## bismuth vanadium oxide Bi12VO20 (space group I23), v_O (q = 0), 24f (0.01, 0.37, 0.25), under oxygen-rich growth conditions
r²SCAN+U results
E_f: 2.7 eV

## strontium silver arsenide SrAg3As2 (space group C2/m), V_As (q = 0), As-rich chemical potentials, position 4i, (x, y, z) = (0.48, 0, 0.83)
r2SCAN results
E_f: 1.0 eV

## shannonite (Pb2O(CO3)), V_Pb (q = 0), 4a site (0.05, 0.24, 0.65), Pb-rich conditions
r2SCAN results
E_f: 4.5 eV

## yttrium molybdenum oxide Y3MoO7 (space group C222_1), V_Mo (q = 0), Mo-rich limit
r²SCAN+U results
remark: Another defect let the crystal relax to a form that is 6 meV per atom lower, so the crystal is unstable at 0 K, and these numbers are for the undistorted form
E_f: 6.6 eV

## BaAgSeF (space group P4/nmm), neutral Ba vacancy, Ba-rich
r2SCAN results
E_f: 6.8 eV

## barium zinc oxide BaZnO2 (space group P3_121), V_O (q = 0), O-rich limit
r2SCAN results
E_f: 4.7 eV

## Cu2BeSiS4 (space group I-42m), V_S (q = 0), S-rich limit
r2SCAN results
E_f: 2.9 eV

## Mn-Sn compound Mn3Sn2 (space group Pnma), V_Sn (q = 0), Sn-rich growth conditions, 4c site at fractional coordinates (0.44, 0.25, 0.1)
r2SCAN results
remark: ends as Mn on Sn's site beside a vacancy of Mn
E_f: 1.5 eV

## Ru-In compound RuIn3 (space group P4_2/mnm), V_Ru (q = 0), Ru-rich limit
r2SCAN results
E_f: 2.1 eV

## Ti8GeSi7 (space group P-1), neutral Si vacancy, site 2i at 0.24 0.78 0.87, Si-rich
r2SCAN results
E_f: 2.6 eV

## ordered Mg0.5Hg0.5Te (space group R3m), V_Mg (q = 0), Mg-rich limit
r²SCAN+rVV10 results
E_f: 3.6 eV

## mercury zinc sulfide Hg2ZnS3 (space group P3m1), V_Zn (q = 0), Zn-rich limit
r2SCAN results
E_f: 3.3 eV

## Sc2VIr5B2 (space group P4/mbm), neutral Ir vacancy, site 2c at 0 0.5 0.5, Ir-rich
r2SCAN results
E_f: 1.7 eV

## Ge3Si (space group P-4m2), neutral Si vacancy, Si-rich
r2SCAN results
E_f: 3.0 eV

## La2Cu2Al (space group C2/c), neutral Cu vacancy, Cu-rich
r2SCAN results
E_f: 0.6 eV

## ordered Cd0.25Zn0.75Se (space group P-4m2), V_Se (q = 0), at (0, 0.5, 0.14), Wyckoff 2g, in the Se-rich regime
r²SCAN+rVV10 results
E_f: 2.9 eV

## titanium vanadium nitride TiVN2 (space group P4/mmm), v_Ti (q = 0), Ti-rich limit
r2SCAN results
E_f: 3.6 eV

## CaMgGeO4 (space group Pnma), V_Ge (q = 0), Ge-rich limit
r2SCAN results
E_f: 9.5 eV

## chalcopyrite-ordered In0.5Ga0.5As, V_Ga (q = 0), Ga-rich limit
r²SCAN+rVV10 results
E_f: 3.6 eV

## α-Cu2P2O7 (space group C2/c), neutral O vacancy, site 8f at 0.16 0.35 0.12, O-rich
r2SCAN results
E_f: 4.1 eV

## gadolinium bismuth oxide Gd3BiO3 (space group C2/m), V_O (q = 0), O-rich chemical potentials, position 4i, (x, y, z) = (0.34, 0, 0.99)
r2SCAN results
E_f: 6.5 eV

## ZnRh2O4 (space group Fd-3m), neutral Rh vacancy, Rh-rich
r2SCAN results
E_f: 2.0 eV

## calcium platinum arsenide CaPtAs (space group I4_1md), V_Ca (q = 0), 4a site (0, 0, 0.17), Ca-rich conditions
r2SCAN results
E_f: 4.2 eV

## barium tantalum selenide BaTaSe3 (space group P6_3/mmc), V_Se (q = 0), Se-rich limit
r²SCAN+rVV10 results
E_f: 2.8 eV

## LaCu4GeP2 (space group P4/nmm), V_Cu (q = 0), Cu-rich limit
r2SCAN results
E_f: 0.1 eV

## Cd2GeSiP4 (space group I-4), neutral Si vacancy, Si-rich
r2SCAN results
remark: ends as P on Si's site beside a vacancy of P
E_f: 2.3 eV

## hexagonal Al4SiC4, V_Al (q = 0), Wyckoff 2b, x = 1/3, y = 2/3, z = 0.3, under aluminum-rich conditions
r2SCAN results
E_f: 3.9 eV

## scandium magnesium oxide Sc9Mg3O2 (space group P-3m1), V_Sc (q = 0), Sc-rich chemical potentials, position 6i, (x, y, z) = (0.17, 0.83, 0.33)
r2SCAN results
E_f: 1.5 eV

## PdS2O7 (space group P21/c), neutral S vacancy, site 4e at 0.28 0.69 0.58, S-rich
r2SCAN results
E_f: 7.6 eV

## barium vanadium oxide Ba2V2O7 (space group P-1), v_V (q = 0), V-rich chemical potentials, position 2i, (x, y, z) = (0.21, 0.95, 0.34)
r2SCAN results
E_f: 10.8 eV

## calcium palladium germanide CaPd2Ge2 (space group I4/mmm), V_Ge (q = 0), Ge-rich limit
r2SCAN results
E_f: 1.8 eV

## Ba2NiWO6 (space group Fm-3m), neutral O vacancy, O-rich
r²SCAN+U results
E_f: 5.7 eV